Calculated properties

We ran RPBE on rescaled r2SCAN geometries on one bromine atom captured by a single vacancy in W [Im-3m] (Br next to 14 W) (remark: not checked against measurements; the small cell strains the interstitial, raising its energy) and found that its binding energy of interstitial Br to the vacancy (positive if they attract, without zero-point energy) is 9.51 eV and its binding energy of interstitial Br to the vacancy (positive if they attract, with zero-point energy from r2SCAN) is 9.55 eV.